DFT results

1. Ta7Nb9 in Pm-3m, neutral Ta vacancy (site 1 of 3), 32-atom cell, Nb-rich: r²SCAN+SOC (remark: doubtful: it includes the strain energy of another functional's geometry) defect formation energy 2.42 eV
2. Cs2Au2SnS4 in Fddd, neutral S vacancy, 36-atom cell, from the pure elements: hybrid DFT (HSE06) (remark: doubtful: it includes the strain energy of another functional's geometry) defect formation energy 1.50 eV
3. La$_{8}$P$_{3}$Se$_{5}$ in R-3m, $\mathrm{V_{Se}}^{×}$ (site 3 of 3), relative to the pure elements, supercell of 32 atoms: r²SCAN+rVV10 (remark: doubtful: it includes the strain energy of another functional's geometry) defect formation energy 5.15 eV
4. Ta$_{2}$W$_{2}$MoS$_{10}$, $\mathrm{V_{S}}^{×}$ (next to 1 Ta and 2 W) in a sheet, relative to the pure elements, supercell of 30 atoms: hybrid DFT (HSE06) (remark: doubtful: it includes the strain energy of another functional's geometry) defect formation energy 3.38 eV
5. Mg$_{4}$CdZnSe$_{6}$ in P2/m, $\mathrm{V_{Mg}}^{×}$ (site 1 of 2), relative to the pure elements, supercell of 24 atoms: optPBE-vdW (remark: doubtful: it includes the strain energy of another functional's geometry) defect formation energy 3.73 eV
6. Ba$_{2}$Ag$_{4}$InSn$_{3}$ in P-4m2, $\mathrm{V_{Ag}}^{×}$ (site 2 of 3), relative to the pure elements, supercell of 30 atoms: DFT (r2SCAN) defect formation energy 0.91 eV
7. Ta$_{4}$CuGa in P4/mcc, $\mathrm{Ta_{Cu}}^{×}$, relative to the pure elements, supercell of 24 atoms: MACE-MPA-0 (machine-learned potential) defect formation energy 1.38 eV
8. Sc$_{3}$Ru$_{2}$In$_{3}$ in P31m, $\mathrm{In_{Sc}}^{×}$, relative to the pure elements, supercell of 24 atoms: DFT (r2SCAN) defect formation energy 1.31 eV
9. SrPt$_{2}$Zn$_{3}$ in P6/mmm, $\mathrm{O_{i}}^{×}$, relative to the pure elements, supercell of 36 atoms: hybrid DFT (HSE06) (remark: doubtful: it includes the strain energy of another functional's geometry) defect formation energy -2.66 eV
10. SrCaGa$_{4}$O$_{8}$ in Imm2, $\mathrm{F_{i}}^{×}$, relative to the pure elements, supercell of 28 atoms: DFT (LDA) (remark: doubtful: it includes the strain energy of another functional's geometry) defect formation energy -1.69 eV
11. Ti5MnRh6 in P2/m, neutral Ti vacancy (next to 8 Rh and 4 Ti), 24-atom cell, from the pure elements: MACE-MPA-0 (machine-learned potential) defect formation energy 1.97 eV
12. Sr$_{5}$Si$_{2}$As in I4/mcm, $\mathrm{V_{Si}}^{×}$, relative to the pure elements, supercell of 32 atoms: hybrid DFT (HSE06) (remark: doubtful: it includes the strain energy of another functional's geometry) defect formation energy 2.17 eV